Computed values

Crystal, Space group, System, Theory, Remark, Result
Na3CuO3, #136, "biaxial ε∥ = -0.75%, (110) plane", PBEsol, -, total energy per atom referenced to zero strain 0.762 meV per atom; mean biaxial stress (tension positive) -1.023 GPa
Cu2NiSnSe4, I-4, +1.5% biaxial strain in the (110) plane, PET-OMat-S (machine-learned potential), -, total energy per atom referenced to zero strain 2.714 meV per atom; mean biaxial stress (tension positive) 1.290 GPa
Sn2OF2, C2/m, -1.6% biaxial strain in the (100) plane, rev-vdW-DF2, -, total energy per atom referenced to zero strain 1.824 meV per atom; mean biaxial stress (tension positive) -0.707 GPa
ordered Cd0.5Zn0.5SnO3, #146, [11-20] axis strained uniaxially by -0.5%, PET-OMAD-S (machine-learned potential), -, total energy per atom referenced to zero strain 0.157 meV per atom; tension-positive uniaxial stress -0.825 GPa
ScMn6Sn3Si3, #187, "biaxial ε∥ = -1.2%, (0001) plane", PET-OMat-S (machine-learned potential), -, total energy per atom referenced to zero strain 3.642 meV per atom; mean biaxial stress (tension positive) -3.415 GPa
MnPtNi6, Fm-3m, -1.2% biaxial strain in the (111) plane, SevenNet-0 (machine-learned potential), -, total energy per atom referenced to zero strain 3.393 meV per atom; mean biaxial stress (tension positive) -3.989 GPa
2H-lead iodide, -, "(0001) plane strained biaxially by -2.25%, remaining dimensions unchanged", r2SCAN+D3(BJ), -, total energy per atom referenced to zero strain 5.162 meV per atom; mean biaxial stress (tension positive) -0.900 GPa
Ir3Ni3Cd8, #12, "biaxial ε∥ = +1.6%, (010) plane", SevenNet-0 (machine-learned potential), -, total energy per atom referenced to zero strain 2.804 meV per atom; mean biaxial stress (tension positive) 1.529 GPa
zinc chromite, #141, "biaxial ε∥ = +0.75%, (001) plane", rigid-ion Morse (force field), doubtful, total energy per atom referenced to zero strain 0.895 meV per atom; mean biaxial stress (tension positive) 1.819 GPa
ScNbSi2, #31, "biaxial ε∥ = -2.4%, (010) plane", PBEsol, -, total energy per atom referenced to zero strain 17.34 meV per atom; mean biaxial stress (tension positive) -7.150 GPa
TaMo, Pm-3m, +5.4% shear strain between [001] and [110], PET-OMat-S (machine-learned potential), -, total energy per atom referenced to zero strain 6.914 meV per atom; shear stress σs 2.615 GPa
Sc2GeSiO7, Cm, +1.5% biaxial strain in the (001) plane, MACE-MPA-0+D3(BJ) (machine-learned potential), -, total energy per atom referenced to zero strain 3.161 meV per atom; mean biaxial stress (tension positive) 2.806 GPa
hafnium germanate, #65, [010] axis strained uniaxially by -0.75%, MACE-MPA-0 (machine-learned potential), -, total energy per atom referenced to zero strain 0.820 meV per atom; tension-positive uniaxial stress -3.159 GPa
WZ aluminum arsenide, -, [11-20] axis strained uniaxially by -2.4%, r2SCAN+D4, -, total energy per atom referenced to zero strain 5.109 meV per atom; tension-positive uniaxial stress -3.036 GPa
ordered In0.5Ga0.5P0.75As0.25, #160, [0001] axis strained uniaxially by +1.5%, GFN1-xTB (tight binding), -, total energy per atom referenced to zero strain 1.758 meV per atom; tension-positive uniaxial stress 1.531 GPa
calcium fluoride, #225, "biaxial ε∥ = -2.4%, (001) plane", PBEsol, -, total energy per atom referenced to zero strain 9.496 meV per atom; mean biaxial stress (tension positive) -4.847 GPa
ordered ZrGe0.5Si0.5O4, #143, [11-20] axis strained uniaxially by +0.75%, rigid-ion Morse (force field), -, total energy per atom referenced to zero strain 0.192 meV per atom; tension-positive uniaxial stress 0.330 GPa
Li6PBi, #187, "(0001) plane strained biaxially by +1.5%, remaining dimensions unchanged", PET-OMAD-S (machine-learned potential), -, total energy per atom referenced to zero strain 2.260 meV per atom; mean biaxial stress (tension positive) 1.334 GPa
SnGeSb2Te5, #8, [001] axis strained uniaxially by -1%, r2SCAN, -, total energy per atom referenced to zero strain 0.421 meV per atom; tension-positive uniaxial stress -0.375 GPa
GeBi4Te7, #164, applied [11-20]–[1-100] shear of +6.75%, rev-vdW-DF2, -, total energy per atom referenced to zero strain 13.36 meV per atom; shear stress σs 1.886 GPa
Td-tantalum iridium telluride, -, "biaxial ε∥ = -1%, (001) plane", MACE-MPA-0+D3(BJ) (machine-learned potential), -, total energy per atom referenced to zero strain 2.178 meV per atom; mean biaxial stress (tension positive) -1.364 GPa
ordered Ga0.5Al0.5P0.75As0.25, #38, "ε = +2.4% along [010], all other strain components zero", PBE, -, total energy per atom referenced to zero strain 5.291 meV per atom; tension-positive uniaxial stress 3.321 GPa
cubic cadmium sulfide, #216, "biaxial ε∥ = +3%, (001) plane", LDA, -, total energy per atom referenced to zero strain 6.596 meV per atom; mean biaxial stress (tension positive) 1.430 GPa
Cr3FeSi4, #146, "(0001) plane strained biaxially by +3.6%, remaining dimensions unchanged", MACE-MPA-0 (machine-learned potential), -, total energy per atom referenced to zero strain 40.42 meV per atom; mean biaxial stress (tension positive) 13.74 GPa
BaAg2TiSe4, #23, "biaxial ε∥ = -3%, (010) plane", PBE, -, total energy per atom referenced to zero strain 7.169 meV per atom; mean biaxial stress (tension positive) -1.360 GPa
Hf3NbO8, #115, "biaxial ε∥ = -1%, (001) plane", r2SCAN, doubtful: it includes the strain energy of another functional's geometry, total energy per atom referenced to zero strain -1.726 meV per atom
ordered WS1.75Se0.25, #156, [1-100] axis strained uniaxially by +2.4%, PBE+D3(BJ), -, total energy per atom referenced to zero strain 6.853 meV per atom; tension-positive uniaxial stress 5.264 GPa
Ba2TaSnO6, #123, "biaxial ε∥ = -1.2%, (100) plane", PET-OMat-S (machine-learned potential), -, total energy per atom referenced to zero strain 3.305 meV per atom; mean biaxial stress (tension positive) -3.047 GPa
WO3, Pm-3m, +1.5% biaxial strain in the (001) plane, PBEsol, -, total energy per atom referenced to zero strain 12.59 meV per atom; mean biaxial stress (tension positive) 9.462 GPa
W2MoS3Se3, -, "2D slab, biaxially strained in plane by +3%", PET-MAD-S 1.6 (machine-learned potential), -, total energy per atom referenced to zero strain 26.67 meV per atom; mean in-plane 2D stress (positive = tensile) 4.364 N/m
Fe6CoPt, #123, "biaxial ε∥ = +0.8%, (100) plane", EAM (force field), -, total energy per atom referenced to zero strain 1.694 meV per atom; mean biaxial stress (tension positive) 2.902 GPa
T′-lanthanum cuprate, -, "ε = +1.5% along [100], all other strain components zero", PBE+D3, -, total energy per atom referenced to zero strain 2.269 meV per atom; tension-positive uniaxial stress 3.232 GPa